First-principles data

crystal & space group & method & transverse speed of sound in a polycrystal [km/s] & elastic Debye temperature [K] \\
\hline
Al8PAs7 & Cm & MACE-MPA-0 (machine-learned potential) & 3.227 & 378.0 \\
ordered Cs$_{0.25}$Rb$_{0.75}$Au & Im$\bar{3}$m & DFT-LDA & 1.083 & 115.1 \\